DFT (LDA) gives Na3CuO3 (#136) (+0.75% isotropic strain within the (110) plane) (remark: doubtful) a hole conductivity effective mass (directional harmonic mean) of 6.649 m0.
mBJ predicts that MgZnGa4O8 (#216) (remark: doubtful) has a hole conductivity effective mass (directional harmonic mean) of 1.520 m0.
DFT (PBE) predicts that ScPb2SbO6 (#225) (remark: doubtful) has a hole conductivity effective mass (directional harmonic mean) of 1.619 m0.
WC predicts that Cd2SnSiN4 (Pc) (+1.5% shear strain between [010] and [001]) has a hole conductivity effective mass (directional harmonic mean) of 0.421 m0.
DFT (PBEsol) predicts that YScSi2O7 (#5) has a hole conductivity effective mass (directional harmonic mean) of 2.361 m0.
r2SCAN+D3(BJ) gives zirconium tetrabromide (ZrBr4) (#13) (fixed ZrCl4 cell) a hole conductivity effective mass (directional harmonic mean) of 0.747 m0.
GLLB-SC gives MgVAsO6 (#8) (under 3 GPa pressure) a hole conductivity effective mass (directional harmonic mean) of 2.378 m0.
DFT (r2SCAN) gives K2SbNbO6 (#6) (remark: doubtful) a hole conductivity effective mass (directional harmonic mean) of 1.269 m0.
DFT (LDA) gives Sr3ZrTi2O9 (#65) (-2.25% (001) biaxial strain, out-of-plane dimension fixed) (remark: doubtful) a hole conductivity effective mass (directional harmonic mean) of 1.136 m0.
DFT (PBE) predicts that a 2D sheet of indium monoselenide (InSe) (-1.2% in-plane uniaxial strain perpendicular to the shortest lattice vector) (remark: doubtful) has a hole conductivity effective mass (directional harmonic mean) of 3.907 m0.
DFT (PBEsol) gives SnSi2O6 (#21) (remark: doubtful) a hole conductivity effective mass (directional harmonic mean) of 1.931 m0.
DFT (PBEsol) predicts that a 2D sheet of YInTe2Cl2 (in-plane εxx = εyy = +4.8%) has a hole conductivity effective mass (directional harmonic mean) of 0.876 m0.
rev-vdW-DF2 predicts that Ge2Sb2S5 (#164) has a hole conductivity effective mass (directional harmonic mean) of 0.360 m0.
PBE+D3(BJ) predicts that NaAlTe2 (#140) (under 1 GPa pressure) (remark: doubtful) has a hole conductivity effective mass (directional harmonic mean) of 0.465 m0.
DFT (PBEsol) gives ScInN2 (P4/mmm) (+1.5% uniaxial strain along [001], other dimensions held) a hole conductivity effective mass (directional harmonic mean) of 0.504 m0, a strain energy of 2.237 meV atom⁻¹ and a uniaxial stress σ (positive in tension) of 4.248 GPa.
DFT (PBEsol) predicts that KLuHf2O6 (#38) (under 15 GPa pressure) has a hole conductivity effective mass (directional harmonic mean) of 1.527 m0.
DFT (PBE) gives K2PbSnBr6 (#123) (under 0.5 GPa pressure) a hole conductivity effective mass (directional harmonic mean) of 0.097 m0.
DFT (PBE) gives YGaAlN3 (Cm) a hole conductivity effective mass (directional harmonic mean) of 1.247 m0.
DFT (PBEsol) gives a 2D sheet of GeSc2Te4 (uniaxial Δa/a0 = +2.4%, with a the shortest lattice vector) a hole conductivity effective mass (directional harmonic mean) of 0.241 m0, a strain energy of 2.844 meV atom⁻¹ and a uniaxial stress as force per unit width (positive for tension) of 2.015 N/m.
DFT (PBE) gives B1 lithium chloride (+2% isotropic strain within the (001) plane) (remark: doubtful) a hole conductivity effective mass (directional harmonic mean) of 1.198 m0.
LAK predicts that ordered Mg0.6Zn0.4O (#166) (under 4 GPa pressure) has a hole conductivity effective mass (directional harmonic mean) of 1.259 m0.
DFT (PBE) predicts that In2GaAlO6 (R3) (+3% uniaxial strain along [0001]) (remark: doubtful) has a hole conductivity effective mass (directional harmonic mean) of 1.595 m0.
vdW-DF-C09 predicts that cubic sodium tantalum oxide (#221) (applied [110]–[001] shear of +4.5%) (remark: doubtful) has a hole conductivity effective mass (directional harmonic mean) of 1.601 m0.
LAK predicts that MgZnSe2 (Cm) (+1.6% biaxial strain in the (100) plane, other dimensions held) has a hole conductivity effective mass (directional harmonic mean) of 0.498 m0.
rSCAN gives BaPbHfZrO6 (#47) (remark: doubtful) a hole conductivity effective mass (directional harmonic mean) of 1.634 m0.
DFT (PBEsol) gives Li3SiC2 (#44) (remark: doubtful) a hole conductivity effective mass (directional harmonic mean) of 1.035 m0.
DFT (PBEsol) predicts that ordered Sn0.5Si0.5O2 (#4) (-1.5% (010) biaxial strain, out-of-plane dimension fixed) (remark: doubtful) has a hole conductivity effective mass (directional harmonic mean) of 4.553 m0.
DFT (PBEsol) predicts that Li4PCl (#166) (remark: doubtful) has a hole conductivity effective mass (directional harmonic mean) of 0.464 m0.
DFT (LDA) predicts that cubic perovskite potassium lead tribromide has a hole conductivity effective mass (directional harmonic mean) of 0.131 m0.
DFT (PBE) gives ZrSi3O8 (#12) a hole conductivity effective mass (directional harmonic mean) of 1.640 m0.
AM05 gives SnGe4Te5 (Cm) a hole conductivity effective mass (directional harmonic mean) of 0.194 m0.
LAK predicts that Mg2SnSiO6 (#146) (remark: doubtful) has a hole conductivity effective mass (directional harmonic mean) of 2.109 m0.